Calculated properties

When Zn2Hg4Se5Te [P3m1] (+2% biaxial strain in the (10-10) plane) is calculated with GGA-PBEsol, the strain energy is 4.954 meV per atom and the avg. in-plane stress (+ = tension) is 1.484 GPa. We ran r²SCAN on zinc-blende silicon carbide (+3% biaxial strain in the (111) plane) and found that its strain energy is 33.44 meV per atom and its avg. in-plane stress (+ = tension) is 16.26 GPa. When ordered Ga0.75Al0.25Sb [Amm2] (+1.2% uniaxial strain along [001]) is calculated with PET-OMAD-S (machine-learned potential), the strain energy is 0.648 meV per atom and the axial stress under uniaxial loading (tensile positive) is 0.597 GPa. We ran SevenNet-l3i5 (machine-learned potential) on MgLa2 [Cmcm] (+1% biaxial strain in the (001) plane) and found that its strain energy is 1.045 meV per atom and its avg. in-plane stress (+ = tension) is 0.499 GPa. We ran vdW-DF3-opt1 on Cd2SiS4 [I-42m] (+2% uniaxial strain along [100]) and found that its strain energy is 0.824 meV per atom and its axial stress under uniaxial loading (tensile positive) is 0.563 GPa. We ran PET-MAD-S 1.6 (machine-learned potential) on cinnabar CdTe [P3121] (+2.4% biaxial strain in the (10-10) plane) and found that its strain energy is 7.601 meV per atom and its avg. in-plane stress (+ = tension) is 1.576 GPa. When HfZrTi2Ni4Ge4 [Pm] (+2.25% shear strain between [010] and [001]) is calculated with r²SCAN, the strain energy is 2.281 meV per atom and the shear stress is 2.067 GPa. We ran GFN1-xTB (tight binding) on Al3P2As [P3m1] (+0.75% uniaxial strain along [1-100]) and found that its strain energy is 0.348 meV per atom and its axial stress under uniaxial loading (tensile positive) is 0.693 GPa. We ran r²SCAN+D4 on Li2O [Fm-3m] (+1.5% uniaxial strain along [001]) and found that its strain energy is 1.192 meV per atom and its axial stress under uniaxial loading (tensile positive) is 3.216 GPa. When CdSnGeZnO4 [Pm] (+3% shear strain between [010] and [001]) is calculated with MS-PBEl, the strain energy is 1.108 meV per atom and the shear stress is 0.545 GPa. When Rb3BAs2 [C2/c] (+5.4% shear strain between [001] and [010]) is calculated with r²SCAN, the strain energy is 2.335 meV per atom and the shear stress is 0.395 GPa. We ran rVV10 on Na2PtI6 [R-3] (+3% uniaxial strain along [11-20]) and found that its strain energy is 1.781 meV per atom and its axial stress under uniaxial loading (tensile positive) is 0.546 GPa.